With r²SCAN+U, we obtain for Fe3B7O14 [Cc] a C44 of 92.2 GPa, a C55 of 91.1 GPa, a C66 of 107 GPa, a C15 of 7.7 GPa, a C25 of -6.2 GPa and a C35 of 1.7 GPa.
With HSE06, we obtain for Rb3LaPu2O9 [P3m1] a theoretical bandgap energy of 2.52 eV.
Calculations on Ca₃Pd₅Ga₆ [Pmmn] with r2SCAN yield a Bader partial charge averaged over Ca sites of 1.39 e, a Bader partial charge averaged over Pd sites of -0.97 e and a Bader partial charge averaged over Ga sites of 0.11 e.
With r²SCAN+rVV10, we obtain for C₁₁H₁₀Br₂O₂ [P1̄] an electron effective mass of 6.60 m₀.
Calculations on PtCuGa₂ [P1̄] with r2SCAN yield a number of 4p electrons per gallium atom in filled states of 2.2 and a band center ε_4p − EF of occupied Ga states of -4.14 eV.
Calculations on Magnéli phase V₅O₉ with r²SCAN+U yield a logarithmic derivative of the magnetic moment with respect to volume of 0.09 and a hydrostatic bulk modulus of 193 GPa.
Calculations on TaNbMoRh [P4mm] with r2SCAN yield a number of 5d electrons per tantalum atom in filled states of 3.8, a band center ε_5d − EF of occupied Ta states of -2.99 eV, a number of 4d electrons per niobium atom in filled states of 4.1, a band center ε_4d − EF of occupied Nb states of -2.81 eV, a number of 4d electrons per molybdenum atom in filled states of 5.3 and a band center ε_4d − EF of occupied Mo states of -2.51 eV.
With r2SCAN, we obtain for TiPtZn [P63/mmc] a Ti 3d contribution to N(EF) in states per eV per Ti atom of 0.82, a Pt 5d contribution to N(EF) in states per eV per Pt atom of 0.20 and a Zn 3d contribution to N(EF) in states per eV per Zn atom of 0.010.
Calculations on Sc₂Pd₄GaSn [R3̄m] with r2SCAN yield an unscreened intraband plasma energy of 4.57 eV, an unscreened plasma energy (minimum over polarisation directions) of 4.42 eV, a lowest-energy plasmon of 13.17 eV, a plasmonic quality factor −ε1/ε2 at 633 nm of 0.65, a solar absorptance of an opaque sample of 43 % and a luminous transmittance of a 10 nm thick film of 50 %.
Calculations on K3SmF6 [P21/c] with r2SCAN yield a shortest Sm–F bond length of 2.23 angstrom and a shortest K–F bond length of 2.56 angstrom.
With r2SCAN, we obtain for Sr2Rh2Ga [C2/c] a volume of 22.9 Å³ per atom.
Calculations on Li2(N2H4)(BH4)2 [P212121] with r²SCAN+rVV10 yield a number of 2p electrons per boron atom in filled states of 2.9, an occupied B 2p band center relative to the valence band maximum of -1.50 eV, a number of 2p electrons per nitrogen atom in filled states of 3.9, an occupied N 2p band center relative to the valence band maximum of -3.80 eV, a number of 1s electrons per hydrogen atom in filled states of 0.8 and an occupied H 1s band center relative to the valence band maximum of -3.20 eV.
Calculations on Zr₃Fe₂Si₃ [Cmcm] with r2SCAN (remark: metallic, and in good metals electrons carry most of the heat) yield a B/G ratio of 1.56, a longitudinal wave velocity of 6.68 km s⁻¹, a shear sound velocity of 3.93 km s⁻¹, an average speed of sound of 4.36 km s⁻¹, a characteristic Debye temperature Θ of 515 K and a κL,min of 1.3 W/(m K).
Calculations on C₂₁H₁₅NS [P1̄] with r²SCAN+SOC yield a valence-band spin splitting of 0.00 meV, a valence-band spin-splitting strength αv of 0.00 eV Å, a conduction band spin-splitting energy of 0.00 meV and a CB spin-splitting coefficient α of 0.00 eV Å.
With r²SCAN+rVV10, we obtain for Tl2Mn2SbSe6 [C2/m] a Vzz at the Tl nucleus of -9.79 ×10²¹ V/m², an EFG asymmetry (Tl) of 0.27, a Vzz at the Mn nucleus of 0.38 ×10²¹ V/m², an EFG asymmetry (Mn) of 0.77, a Mn quadrupolar coupling constant CQ (absolute value) of 3.01 MHz and a position of the highest-frequency peak in the manganese NQR spectrum of 0.827 MHz.
With r2SCAN, we obtain for Rh₆Ga₅ [Immm] a number of 4d electrons per rhodium atom in filled states of 8.4, a band center ε_4d − EF of occupied Rh states of -2.42 eV, a number of 4s electrons per gallium atom in filled states of 1.0, a band center ε_4s − EF of occupied Ga states of -7.47 eV, a number of 4p electrons per gallium atom in filled states of 2.0 and a band center ε_4p − EF of occupied Ga states of -4.07 eV.
With r2SCAN, we obtain for Cs₃Pb₂MgF₉ [P3̄m1] an electron effective mass of 0.75 m₀.
With r²SCAN+rVV10 shifted to the HSE06 gap, we obtain for LiMg₂InTe₄ [I4̄2m] a refractive index for 589 nm light polarised normal to the c axis of 2.62 and a refractive index nc at 589 nm of 2.63.
Calculations on SrCoF4 [I4/mcm] with r²SCAN+U yield an ab-plane effective electron mass of 2.2 m₀ and an electron mass parallel to the c-axis of 4.1 m₀.
Calculations on HfRhZn11 [C2/m] with r2SCAN yield a volume of 14.6 Å³ per atom.
With r²SCAN+rVV10, we obtain for C₁₈H₆Br₂Cl₆N [P1̄] a volume of 14.8 Å³ per atom.
With r²SCAN+SOC, we obtain for IrSbS [Pca2₁] a valence-band spin splitting of 89 meV, a conduction band spin-splitting energy of 11 meV and a CB spin-splitting coefficient α of 0.25 eV Å.
With r²SCAN+rVV10, we obtain for C22H23ClN2O3 [P1] a B/G ratio of 1.91, a longitudinal wave velocity of 3.78 km s⁻¹, a shear sound velocity of 2.10 km s⁻¹, an average speed of sound of 2.34 km s⁻¹, a characteristic Debye temperature Θ of 337 K and a κL,min of 1.0 W/(m K).
Calculations on TiNbCrIr [F4̄3m] with r2SCAN yield a Bader partial charge averaged over Ti sites of 1.39 e, a Bader partial charge averaged over Nb sites of 1.00 e, a Bader partial charge averaged over Cr sites of -0.10 e and a Bader partial charge averaged over Ir sites of -2.29 e.
Calculations on Ti₆PdPt [Pm3̄] with r2SCAN yield a mean combined spin moment of each Ti atom and the polarization it induces of 0.55 μB.
With r²SCAN+U, we obtain for Rb₇GdFe₆O₂(PO₄)₈ [P1̄] an E_hull of 0.0 meV atom⁻¹ and a density of 3.77 g/cc.
With r2SCAN, we obtain for LaPd₂Sb₂ [I4/mmm] a number of 5d electrons per lanthanum atom in filled states of 2.1, a band center ε_5d − EF of occupied La states of -2.45 eV, a number of 4f electrons per lanthanum atom in filled states of 0.2, a band center ε_4f − EF of occupied La states of -1.66 eV, a number of 4d electrons per palladium atom in filled states of 9.4 and a band center ε_4d − EF of occupied Pd states of -3.38 eV.
Calculations on Rb₂LiUSe₄ [P2/m] with r²SCAN+rVV10 yield a magnitude of ms(U) with SOC of 1.19 μB.
With r2SCAN, we obtain for tr3-calcium disilicide a spectral reflectance R(λ) at 450 nm of 47 %, a spectral reflectance R(λ) at 550 nm of 43 %, a spectral reflectance R(λ) at 633 nm of 39 % and a spectral reflectance R(λ) at 650 nm of 39 %.
Calculations on DyNiSi₂ [Cmcm] with r2SCAN yield a C11 of 202 GPa, a C12 of 98.3 GPa, a C13 of 69.4 GPa, a C22 of 214 GPa, a C23 of 112 GPa and a C33 of 234 GPa.
With r²SCAN+rVV10, we obtain for K₂PtTeSe [Imm2] an electron effective mass of 0.48 m₀.
Calculations on Hf2Zn3In [Fmmm] with r2SCAN yield a mean imaginary dielectric constant ε₂ due to interband transitions at wavelengths of 800 to 2500 nm of 26.